{"formula": "triclinic Cu4Si2Te5Se", "sg": "P1", "xc": "HSE", "ΔE_mix vs. Cc Cu2SiSe3 and Cc Cu2SiTe3 [meV per atom]": 21.25}
{"formula": "triclinic Cu4Si2TeSe5", "sg": "P1", "xc": "HSE", "ΔE_mix vs. Cc Cu2SiSe3 and Cc Cu2SiTe3 [meV per atom]": 16.75}
{"formula": "triclinic Cu4Si2Te3Se3", "sg": "P1", "xc": "OFR2", "remark": "doubtful: it includes the strain energy of another functional's geometry", "ΔE_mix vs. Cc Cu2SiSe3 and Cc Cu2SiTe3 [meV per atom]": 14.02}